Simulation summary

amorphous In-Zn oxide (In:Zn = 2:1), O atom (bonded to 4 In; to 3 In without the defect; 2.52 Å from the defect) at an O vacancy holding two H (charge 0; as two H on metals; the missing O was bonded to 3 In and 1 Zn; nearest metals In at 2.0 Å, In at 2.1 Å, In at 2.4 Å, Zn at 2.7 Å and In at 3.3 Å) by LAK on r2SCAN geometries (remark: such values missed their lab check; a learned potential made the glass) → ¹⁷O NMR quadrupolar coupling parameter C_Q 2.54 MHz
volume diffusion of W in fcc Rh by RPBE (remark: the same calculation in r2SCAN missed its lab check) → energy of W in the substitutional position above its ground-state configuration there 0.00 eV, excess energy of the W_Rh–V_Rh defect complex over the most favorable W state there 1.62 eV